DFT-PBEsol run on ZrPbSe₃ in Pnma finished: calculated Eg^dir = 0.641 eV
SCAN run on Al₆PAs₅ in R3 finished: calculated Eg^dir = 2.317 eV
DFT-PBEsol run on Zn2SnSiSb4 in I-4 finished: calculated Eg^dir = 0.192 eV
DFT-HSE06 run on wurtzite MgTe finished: calculated Eg^dir = 3.303 eV, reciprocal of the direction-averaged inverse hole effective mass = 0.468 mₑ; vs measured: band gap = 3.49 eV (β, wurtzite, direct)
DFT-HSE06 run on NaCaIrH6 in P4/nmm, +1.6% biaxial strain in the (001) plane finished: calculated Eg^dir = 4.784 eV, E(ε) − E(0) = 1.623 meV per atom, average in-plane stress (σxx + σyy)/2 (tensile > 0) = 1.444 GPa
DFT-HSE06 run on ZnHgSeTe in Pmn2₁, uniaxial strain ∥ [100]: +1% finished: calculated Eg^dir = 0.604 eV
LC-ωPBE run on BaLaO6I in P312 finished: calculated Eg^dir = 9.219 eV
GW (G0W0 from HSE06) run on HgPbF6 in R-3, on the lattice of HgRhF6 finished: calculated Eg^dir = 4.558 eV
PBEsol+D3 run on InAsS3Se in P1 finished: calculated Eg^dir = 1.986 eV
DFT-r2SCAN run on TaY₂N₃O in Immm, 10 GPa finished: calculated Eg^dir = 0.466 eV
evGW0@r²SCAN run on Al₃GaMg₂O₈ in R3m, -2.4% (101̄0) biaxial strain finished: calculated Eg^dir = 7.177 eV
DFT-HSE06 run on C5FeSe5 in C2/c finished: calculated Eg^dir = 2.454 eV, reciprocal of the direction-averaged inverse hole effective mass = 1.122 mₑ
DFT-HSE06 run on GaAlIn₃PAs₄ in C2, -1.5% (100) biaxial strain finished: calculated Eg^dir = 1.194 eV, E(ε) − E(0) = 4.563 meV per atom
DD-r²SCANH run on SnZnNa₂Cl₆ in R3, in the Na₂CdSnCl₆ lattice finished: calculated Eg^dir = 5.134 eV
DFT-HSE06 run on SnCoCuS₄ in Imma finished: calculated Eg^dir = 1.402 eV
DFT-HSE06 run on BiSbOSe₂ in Cmc2₁ finished: calculated Eg^dir = 1.271 eV
DFT-PBEsol run on NbGaBa₂O₆ in P4/mmm finished: calculated Eg^dir = 1.147 eV
DFT-HSE06 run on SrGe2Te3 in Immm finished: calculated Eg^dir = 1.261 eV
DFT-HSE06 run on Hf₃Pb₂CaO₉ in Cmmm, 1.5 GPa finished: calculated Eg^dir = 4.292 eV
DFT-HSE06 run on Sc₂In₃N₅ in C2/m finished: calculated Eg^dir = 2.847 eV
r²SCANh run on PbBPO₅ in P3₁21, 1.5 GPa finished: calculated Eg^dir = 6.061 eV
evGW0@r²SCAN run on ZrSeTe in I2₁2₁2₁ finished: calculated Eg^dir = 2.688 eV
DFT-r2SCAN run on PtCdLa₂O₆ in R3̄, uniaxial strain ∥ [11̄00]: -1.2% finished: calculated Eg^dir = 2.149 eV
DD-PBE0 run on Cd₃AsCl₃ in Pm finished: calculated Eg^dir = 2.293 eV